First-principles data

Within r2SCAN, ScCuS2 (No. 166) is found to have a hole mass (harmonic mean over directions) of 0.497 m_e.
Within HSE06, Mn2Ta2CSi2 (No. 139) (remark: doubtful) is found to have a shear modulus (Hill average) of 103.4 GPa, a Young's modulus (Hill average) of 254.7 GPa, an elastic constant C11 of 347.9 GPa, an elastic constant C12 of 82.77 GPa, an elastic constant C13 of 38.27 GPa and an elastic constant C33 of 409.7 GPa.
Within PBEsol, Be3Cd3SeTe5 (No. 156) (remark: doubtful) is found to have a mean electronic relative permittivity of 8.070 and a long-wavelength refractive index (mean over directions) of 2.841.
BaP2HfO6 (R-3) was studied in HSE06, where its formation energy equals -2.74 eV per atom.
BaCd2Pd (No. 63) was studied in PBEsol (remark: doubtful: the k-mesh, or the interpolation on it, may be too coarse), where its density of states within about 0.2 eV of the Fermi level equals 0.476 states/eV per atom.
Within HSE06+BSE, BaZrF6 (barium hexafluorozirconate) (No. 225) (ε_biax = -2.25% in the (110) plane) is found to have a median energy of the optical transitions of 9.911 eV.
CS2 (carbon disulfide) (No. 64) was studied in G0W0+BSE, where its binding energy of the lowest direct exciton equals 2.996 eV, its energy of the lowest bright exciton equals 5.344 eV and its refractive index at 589 nm with excitons equals 1.762.
CrOF2 (C2/c) was studied in PBEsol, where its theoretical band gap equals 0.00 eV.
Within r2SCAN, AuOF (No. 12) is found to have a density of 8.367 g/cm³, a mean distance to the nearest neighbour of 1.778 Å, a lattice constant b of 5.025 Å, a lattice constant c of 7.540 Å, a β of the conventional cell of 101.5 ° and a mean distance from the Au site to its 6 nearest neighbours of 2.435 Å.
Within r2SCAN+D3(BJ), Sr3Bi2O4Te2 (No. 166) is found to have a hole mass (harmonic mean over directions) of 0.256 m_e, a shear modulus (Hill average) of 20.95 GPa, a Young's modulus (Hill average) of 55.14 GPa, an elastic constant C11 of 107.2 GPa and an elastic constant C12 of 55.62 GPa.
CdSn2Se2Te (No. 69) was studied in r2SCAN, where its density of states within about 0.4 eV of the Fermi level equals 0.187 states/eV per atom.
Within WC, Ti3Mo3C4 (No. 156) (remark: doubtful: it includes the strain energy of another functional's geometry) is found to have a formation energy of -0.31 eV per atom.
Within PBEsol, Fe9Al8In4 (No. 1) (ε_biax = +0.75% in the (100) plane) is found to have a magnetic moment of 0.75 μB per atom.
Ge4S2SeTe (No. 160) (R3m configuration, 10% heteroatomic pairs) was studied in MS1 (remark: doubtful: it includes the strain energy of another functional's geometry), where its formation energy equals -0.09 eV per atom.
Within HSE06, YGaCl6 (No. 148) is found to have a density of 3.091 g/cm³, a mean distance to the nearest neighbour of 2.412 Å, a lattice constant a of 6.331 Å, a lattice constant c of 17.24 Å and a mean distance from the Y site to its 6 nearest neighbours of 2.652 Å.
Within HSE06+D3(BJ), Lu2GeBr2 (P-3m1) is found to have a theoretical band gap of 0.48 eV.
Within HSE06+BSE, Cd2GeO4 (cadmium orthogermanate) (No. 139) is found to have a reflectance at 589 nm of 16.15 % and a refractive index at 589 nm of 2.344.
Within vdW-DF2, SnGe4Si7 (P3m1) (+1.5% biaxial strain in the (0001) plane) is found to have a theoretical band gap of 0.00 eV.
cesium sodium scandium chloride double perovskite (No. 225) (lattice fixed to that of Cs2NaTbCl6) was studied in PBEsol, where its Poisson's ratio (Hill average) equals 0.238, its longitudinal speed of sound in a polycrystal equals 2.949 km/s, its transverse speed of sound in a polycrystal equals 1.730 km/s and its elastic Debye temperature equals 182.9 K.
Within r2SCAN, RuInO4 (No. 14) is found to have a theoretical band gap of 0.00 eV.
Hf2Au4Cd3 (No. 164) was studied in PBEsol, where its volume equals 18.6 Å³ per atom.
Ba6IrO (No. 162) was studied in PBEsol, where its lowest optical phonon at the zone centre (negative if imaginary) equals 30.89 cm⁻¹.
Within PBEsol, CuAgAsO3 (No. 7) (remark: doubtful) is found to have a mean electronic relative permittivity of 7.448 and a long-wavelength refractive index (mean over directions) of 2.729.
Within HSE06, Sr2HFBr2 (P-4m2) is found to have an electron effective mass of 0.46 electron masses.
Al4NP2As (No. 156) was studied in PBEsol, where its volume equals 18.3 Å³ per atom.
KNaAl2Ge2 (No. 99) (under 6 GPa pressure) was studied in PBEsol, where its lowest optical phonon at the zone centre (negative if imaginary) equals 76.62 cm⁻¹.
Within HSE12s, WIr2Co (Ama2) is found to have a theoretical band gap of 0.00 eV.
Within r2SCAN, Cd2Mg2SeTe3 (No. 156) is found to have a density of 4.674 g/cm³, a mean distance to the nearest neighbour of 2.747 Å, a lattice constant a of 4.519 Å, a lattice constant c of 14.77 Å and a mean distance from the Mg site to its 4 nearest neighbours of 2.746 Å.
Within PET-OMat-S (machine-learned potential), PtCuAl6 (No. 187) is found to have an elastic constant C11 of 106.4 GPa, an elastic constant C12 of 148.9 GPa, an elastic constant C13 of 62.24 GPa, an elastic constant C33 of 163.7 GPa and an elastic constant C44 of 12.19 GPa.
OsF6 (osmium hexafluoride) (No. 162) was studied in r2SCAN, where its theoretical band gap equals 0.00 eV.
Li2CaPbCl6 (No. 146) was studied in WC (remark: doubtful: it includes the strain energy of another functional's geometry), where its formation energy equals -1.82 eV per atom.
BeCd5S4Te2 (No. 156) was studied in r2SCAN, where its formation energy equals -0.69 eV per atom.